Computed values

MgSc2SnO6 (space group P-3m1, No. 164), (10-10) slab, 5.8 Å film by DFT (LDA) => electron affinity (EA) 4.34 eV
rhombohedral CrCl3, 2D slab, 2 layers by mBEEF => electron affinity (EA) 5.15 eV
InAl3P3Sb (space group R3m, No. 160), (11-20) slab, 6.1 Å film by r²SCAN+D3(BJ) => electron affinity (EA) 4.89 eV
CuSiAsS (space group R3m, No. 160), (11-20) slab, 7.5 Å film by DFT (LDA) => electron affinity (EA) 4.90 eV
MgCdSeTe (space group R3m), (11-20) surface, 11.0 Å film by DFT-PBEsol => electron affinity (EA) 3.81 eV
Cs2NaScH6 (space group Fm-3m, No. 225), (110) slab, 6.3 Å film by LDA+SOC => electron affinity (EA) 1.97 eV
LuH2O2Cl (space group P2_1/m, No. 11), (010) slab, 5.2 Å film by r²SCAN+D3(BJ)+SOC => electron affinity (EA) 2.70 eV
InGaCl6, 2D slab by BLYP+D3 => electron affinity (EA) 4.41 eV